Calculated properties

## aluminum–titanium co-doped tetragonal HfO₂ (P42/nmc), on 6.25% and 3.12% of cation sites respectively, with 1.56% of O sites vacant as compensation, unstressed, disorder represented by a single Hf₂₉Al₂TiO₆₃ quasirandom cell
r²SCAN results
remark: not checked against measurements; the tetragonal cell is distorted, and is tetragonal only on average
mean optical permittivity: 4.64

## monoclinic (P21/c) Hf0.5Zr0.5O2 with Y on 6.25% of the cation sites, Ga on 6.25% of the cation sites and compensating vacancies on 3.12% of the O sites, stress-free, one quasi-random Hf14Zr14Y2Ga2O62 cell
r²SCAN+rVV10 results
remark: not checked against measurements
mean optical permittivity: 4.59

## oxygen-deficient tetragonal ZrO₂ (P42/nmc), 1.56% of O sites vacant with no charge compensation, pseudomorphic to the polar phase's (001) plane biaxially strained by +2%, adopting its own minimum-energy orientation, Zr₃₂O₆₃ cell
DFT-LDA results
remark: not checked against measurements; the tetragonal cell is distorted, and is tetragonal only on average
mean optical permittivity: 5.43

## Ga-doped, O-deficient tetragonal Hf₀.₅Zr₀.₅O₂ (P42/nmc) with Ga on 6.25% of cation sites and compensating vacancies on 1.56% of O sites, coherent with the (001) plane of the polar phase at -2% biaxial strain, in its own most stable orientation, one SQS supercell (Hf₁₅Zr₁₅Ga₂O₆₃)
r²SCAN+rVV10 results
remark: not checked against measurements; the tetragonal cell is distorted, and is tetragonal only on average
mean optical permittivity: 4.83

## Mg-doped, O-deficient tetragonal ZrO₂ (P42/nmc) with Mg on 6.25% of cation sites and compensating vacancies on 3.12% of O sites, unstressed, disorder represented by a single Zr₃₀Mg₂O₆₂ quasirandom cell
HSE results
remark: not checked against measurements
mean optical permittivity: 4.59

## Pca2₁ Hf₀.₇₅Zr₀.₂₅O₂ with 6.25% Sc on cation sites, compensated by vacancies on 1.56% of O sites, unstressed, disorder represented by a single Hf₂₃Zr₇Sc₂O₆₃ quasirandom cell
r²SCAN+rVV10 results
remark: not checked against measurements
mean optical permittivity: 4.77

## ZrO₂ in the polar orthorhombic Pca2_1 structure with Nb replacing 12.5% of the cations and 3.12% of the cation sites left empty for charge compensation, unstressed, disorder represented by a single Zr₂₇Nb₄O₆₄ quasirandom cell
HSE results
remark: not checked against measurements
mean optical permittivity: 4.75

## tetragonal (P42/nmc) Hf0.5Zr0.5O2 with Si on 6.25% of the cation sites, clamped to the polar phase's (111) plane at +1% biaxial strain, in its own lowest orientation, one quasi-random Hf15Zr15Si2O64 cell
r²SCAN results
remark: not checked against measurements; the tetragonal cell is distorted, and is tetragonal only on average
mean optical permittivity: 4.75